We ran r2SCAN with spin–orbit coupling on monoclinic SbTeI in No. 12 (remark: The undoped crystal's own electrons and holes change the coefficient by 10 μV/K or more up to 10¹⁹ per cm³ at 900 K, and the second set's often at heavier doping and lower temperature too. Those values hang on the gap, and on giving electrons and holes the same relaxation time. r2SCAN usually makes a gap too narrow. HSE06 gives these bands a gap of 1.04 eV) and found that its undoped carriers of each sign (600 K) is 2.7e+16 per cm³ and its undoped carriers of each sign (900 K) is 7.7e+17 per cm³.
When monoclinic Tl2PbZrS4 in No. 15 is calculated with HSE06 with spin–orbit coupling, the undoped carriers of each sign (600 K) is 1.6e+14 per cm³ and the undoped carriers of each sign (900 K) is 1.6e+16 per cm³.
When Rb2Te5 in C2/m is calculated with r2SCAN with spin–orbit coupling (remark: The undoped crystal's own electrons and holes change the coefficient by 10 μV/K or more up to 10¹⁸ per cm³ at 600 K and up to 10¹⁹ at 900 K, and the second set's often at heavier doping and lower temperature too. Those values, of which some even have their sign reversed, hang on the gap, and on giving electrons and holes the same relaxation time. r2SCAN usually makes a gap too narrow. HSE06 gives these bands a gap of 0.76 eV), the undoped carriers of each sign (300 K) is 2.6e+15 per cm³, the undoped carriers of each sign (600 K) is 6.7e+17 per cm³ and the undoped carriers of each sign (900 K) is 6.5e+18 per cm³.
When HfOs in Pm-3m is calculated with HSE06 with spin–orbit coupling, the undoped carriers of each sign (300 K) is 8.1e+20 per cm³, the undoped carriers of each sign (600 K) is 8.2e+20 per cm³ and the undoped carriers of each sign (900 K) is 8.5e+20 per cm³.
We ran r2SCAN with spin–orbit coupling on TmAuSn in F-43m (remark: The undoped crystal's own electrons and holes change the coefficient by 10 μV/K or more up to 10²⁰ per cm³ at 300 K, up to 10²⁰ at 600 K and up to 10²⁰ at 900 K, and the second set's often at heavier doping and lower temperature too. Those values, of which some even have their sign reversed, hang on the overlap, and on giving electrons and holes the same relaxation time. r2SCAN can close a real gap. In the DFT code and without spin-orbit coupling, HSE06 gives these bands a gap of 0.19 eV) and found that its undoped carriers of each sign (300 K) is 4.4e+19 per cm³, its undoped carriers of each sign (600 K) is 7.9e+19 per cm³ and its undoped carriers of each sign (900 K) is 1.3e+20 per cm³.
When orthorhombic Ca2MgAs2 in No. 36 is calculated with r2SCAN with spin–orbit coupling, the undoped carriers of each sign (900 K) is 4.8e+15 per cm³.
We ran r2SCAN with spin–orbit coupling on Cu2ZrTe2Se in C2/m (remark: The undoped crystal's own electrons and holes change the coefficient by 10 μV/K or more up to 10¹⁸ per cm³ at 300 K, up to 10¹⁹ at 600 K and up to 10²⁰ at 900 K, and the second set's often at heavier doping and lower temperature too. Those values hang on the gap, and on giving electrons and holes the same relaxation time. r2SCAN usually makes a gap too narrow. HSE06 gives these bands a gap of 0.60 eV) and found that its undoped carriers of each sign (300 K) is 1.7e+17 per cm³, its undoped carriers of each sign (600 K) is 5.1e+18 per cm³ and its undoped carriers of each sign (900 K) is 2.2e+19 per cm³.
When orthorhombic CdSnSbP in No. 24 is calculated with r2SCAN with spin–orbit coupling (remark: The undoped crystal's own electrons and holes change the coefficient by 10 μV/K or more up to 10¹⁸ per cm³ at 300 K, up to 10¹⁹ at 600 K and up to 10²⁰ at 900 K, and the second set's often at heavier doping and lower temperature too. Those values, of which some even have their sign reversed, hang on the gap, and on giving electrons and holes the same relaxation time. r2SCAN usually makes a gap too narrow. HSE06 gives these bands a gap of 0.28 eV), the undoped carriers of each sign (300 K) is 3.2e+17 per cm³, the undoped carriers of each sign (600 K) is 1.9e+18 per cm³ and the undoped carriers of each sign (900 K) is 6.3e+18 per cm³.